Calculated properties

We ran r2SCAN-D4//ωB97X-D3(BJ) on the gas-phase dissociation AuMe(PMe3) → Au(PMe3) + CH3 (remark: not checked against measurements) and found that its bond dissociation energy at 0 K is 3.05 eV.
We ran r2SCAN-D4//ωB97X-D3(BJ) on the gas-phase dissociation BCpCl2 → BCpCl + Cl (remark: not checked against measurements) and found that its bond dissociation energy at 0 K is 4.80 eV.
When (AlI₃)2(g) → 2 AlI₃(g) is calculated with B2GP-PLYP-D3(BJ)//ωB97X-D3(BJ) (remark: not checked against measurements), the bond dissociation energy at 0 K is 1.23 eV.
We ran CCSD(T)//ωB97X-D3(BJ) on the unimolecular decomposition of CHBr₃(g) to CBr₃(g) and H(g) (remark: not checked against measurements) and found that its bond dissociation energy at 0 K is 3.97 eV.
When the gas-phase dissociation GaMe(OiPr) → GaMe + OiPr is calculated with B2GP-PLYP-D3(BJ)//ωB97X-D3(BJ) (remark: not checked against measurements), the bond dissociation energy at 0 K is 2.46 eV.
When the unimolecular decomposition of InOCl(g) to InCl(g) and O(g) is calculated with B2GP-PLYP-D3(BJ)//ωB97X-D3(BJ) (remark: not checked against measurements), the bond dissociation energy at 0 K is 2.18 eV.
We ran ωB97M-V//ωB97X-D3(BJ) on the gas-phase dissociation InH2(hmds) → InH2 + hmds (hmds: bis(trimethylsilyl)amido) (remark: not checked against measurements) and found that its bond dissociation energy at 0 K is 3.52 eV.
We ran PBE0-D3(BJ)//ωB97X-D3(BJ) on the gas-phase dissociation CH2(SiCl3)2 → SiCl3CH2 + SiCl3 (parent molecule: bis(trichlorosilyl)methane) (remark: not checked against measurements) and found that its bond dissociation energy at 0 K is 3.81 eV.
We ran PBE0-D3(BJ)//ωB97X-D3(BJ) on the unimolecular decomposition of SnF₄(C₂H₄)(g) to SnF₃(C₂H₄)(g) and F(g) (remark: not checked against measurements) and found that its bond dissociation energy at 0 K is 4.27 eV.
When the unimolecular decomposition of CF₃SF₅(g) to SF₅CF₂(g) and F(g) (parent molecule: trifluoromethylsulfur pentafluoride) is calculated with r2SCAN-D4//ωB97X-D3(BJ) (remark: not checked against measurements), the bond dissociation energy at 0 K is 5.10 eV.
When the gas-phase dissociation BCl(NEt2) → BCl + NEt2 is calculated with r2SCAN-D4//ωB97X-D3(BJ) (remark: not checked against measurements), the bond dissociation energy at 0 K is 3.81 eV.
When the gas-phase dissociation WO(NMe2)2 → WO(NMe2) + NMe2 is calculated with ωB97M-V//ωB97X-D3(BJ) (remark: not checked against measurements), the bond dissociation energy at 0 K is 4.20 eV.